Q: What does HSE06-D3(BJ)//r²SCAN+rVV10 give for the ligand transfer F* + TiCl4 → Cl* + TiFCl3, which hands Cl to a top Al atom (originally bonded to 2 O and 2 F) on fluorinated α-Al2O3(0001), with 10.2 F per nm² (1.37 nm² cell) (remark: not checked against measurements; the starting site has a lower form)?
A: The energy of the most strongly bound state found relative to the separated reactants is -1.20 eV and the energy of the separated products relative to the most strongly bound state found is 1.14 eV.

Task: estimate the RPBE//r²SCAN+rVV10 result for the ligand transfer F* + AlCl3 → Cl* + AlFCl2, which hands Cl to a top Zr atom (originally bonded to 5 F and 3 O) on fluorinated monoclinic ZrO<sub>2</sub>(-111) surface at a F coverage of 18.0 nm⁻² (1.33 nm² cell) (remark: not checked against measurements; the starting site has a lower form; the surface is metastable, as it has a lower form).
Answer: energy of the most strongly bound state found relative to the separated reactants -0.08 eV and energy of the separated products relative to the most strongly bound state found 0.42 eV

Task: estimate the ωB97M-V//r²SCAN+rVV10 result for the ligand transfer F* + SiCl3(CH3) → Cl* + SiFCl2(CH3), which hands Cl to a top Zn atom (originally bonded to 5 F) on ZnF<sub>2</sub>(110) surface (1.65 nm² cell) (remark: not checked against measurements).
Answer: energy of the most strongly bound state found relative to the separated reactants -1.79 eV and energy of the separated products relative to the most strongly bound state found 1.00 eV

Q: What does RPBE//r²SCAN+rVV10 give for the ligand transfer F* + TiCl4 → Cl* + TiFCl3, which hands Cl to a top Ga atom (originally bonded to 3 F and 2 O; already with 1 Cl in place of as many F) on β-Ga<sub>2</sub>O<sub>3</sub>(010) slab with a fluorinated surface holding 11.6 F per nm² (1.37 nm² cell) (remark: not checked against measurements; the surface is metastable, as it has a lower form)?
A: The energy of the most strongly bound state found relative to the separated reactants is -0.24 eV.

Q: What does HSE06-D3(BJ)//r²SCAN+rVV10 give for the ligand transfer F* + BCl3 → Cl* + BFCl2, which hands Cl to a top Al atom (originally bonded to 5 F) on α-AlF3(01-12) at its fivefold site (1.92 nm² cell) (remark: not checked against measurements)?
A: The energy of the most strongly bound state found relative to the separated reactants is -1.35 eV.

Task: estimate the HSE06-D3(BJ)//r²SCAN+rVV10 result for the ligand transfer F* + Sn(CH3)4 → CH3* + SnF(CH3)3, which hands CH3 to a top Zn atom (originally bonded to 4 F and 1 O) on fluorinated wurtzite ZnO(10-10), with 11.9 F per nm² (1.34 nm² cell) (remark: not checked against measurements; the surface is metastable, as it has a lower form).
Answer: energy of the most strongly bound state found relative to the separated reactants -0.73 eV and energy of the separated products relative to the most strongly bound state found 1.24 eV

Task: estimate the ωB97M-V//r²SCAN+rVV10 result for the ligand transfer F* + SiCl(CH3)3 → Cl* + SiF(CH3)3, which hands Cl to a top In atom (originally bonded to 6 F) on InF<sub>3</sub>(01-12) surface (1.17 nm² cell) (remark: not checked against measurements).
Answer: energy of the most strongly bound state found relative to the separated reactants -1.41 eV and energy of the separated products relative to the most strongly bound state found 0.70 eV

Task: estimate the r²SCAN+rVV10 result for the ligand transfer F* + BCl3 → Cl* + BFCl2, which hands Cl to a top Y atom (originally bonded to 8 F) on YF3(010) (1.66 nm² cell) (remark: not checked against measurements).
Answer: energy of the most strongly bound state found relative to the separated reactants -1.59 eV and energy of the separated products relative to the most strongly bound state found 1.10 eV